DFT results

boron subphosphide (B6P) (R-3m, #166) (carriers: electrons) was studied in HSE06, where its me* (HSE06, lightest direction) equals 0.25 m0, its largest principal electron effective mass (HSE06) equals 0.48 m0, its assured electron density-of-states effective mass (HSE06) equals 0.94 m0, its HSE06 Fermi surface complexity factor for electrons equals 4.2, its assured HSE06 conduction-band complexity factor equals 4.2 and its minimum vertical separation between the two lowest conduction bands near the CBM (HSE06) equals 1.33 eV. Within HSE06, AgZnInSe3 (C2221) (carriers: both) is found to have a me* (HSE06, lightest direction) of 0.12 m0, a largest principal electron effective mass (HSE06) of 0.12 m0, an assured electron density-of-states effective mass (HSE06) of 0.11 m0, a HSE06 Fermi surface complexity factor for electrons of 0.9, an assured HSE06 conduction-band complexity factor of 0.9 and a minimum vertical separation between the two lowest conduction bands near the CBM (HSE06) of 2.14 eV. CuGe12P3Si16 (P1, #1) (carriers: electrons) was studied in HSE06, where its me* (HSE06, lightest direction) equals 0.17 m0, its largest principal electron effective mass (HSE06) equals 1.29 m0, its assured electron density-of-states effective mass (HSE06) equals 0.69 m0, its HSE06 Fermi surface complexity factor for electrons equals 3.3, its assured HSE06 conduction-band complexity factor equals 2.9 and its minimum vertical separation between the two lowest conduction bands near the CBM (HSE06) equals 0.20 eV. Ba2O5Y2 (C2/m, #12) (carriers: electrons) was studied in HSE06, where its me* (HSE06, lightest direction) equals 0.56 m0, its largest principal electron effective mass (HSE06) equals 0.94 m0, its assured electron density-of-states effective mass (HSE06) equals 1.13 m0, its HSE06 Fermi surface complexity factor for electrons equals 2, its assured HSE06 conduction-band complexity factor equals 2 and its minimum vertical separation between the two lowest conduction bands near the CBM (HSE06) equals 1.64 eV. Within HSE06, Ga3AlP4 (I-42m) (carriers: electrons) is found to have a me* (HSE06, lightest direction) of 0.36 m0, a largest principal electron effective mass (HSE06) of 0.42 m0, an assured electron density-of-states effective mass (HSE06) of 0.68 m0, a HSE06 Fermi surface complexity factor for electrons of 6, an assured HSE06 conduction-band complexity factor of 2.5 and a minimum vertical separation between the two lowest conduction bands near the CBM (HSE06) of 0.00 eV. CdZnS2 (P-4m2) (carriers: electrons) was studied in HSE06, where its me* (HSE06, lightest direction) equals 0.19 m0, its largest principal electron effective mass (HSE06) equals 0.20 m0, its assured electron density-of-states effective mass (HSE06) equals 0.19 m0, its HSE06 Fermi surface complexity factor for electrons equals 1, its assured HSE06 conduction-band complexity factor equals 1 and its minimum vertical separation between the two lowest conduction bands near the CBM (HSE06) equals 1.91 eV.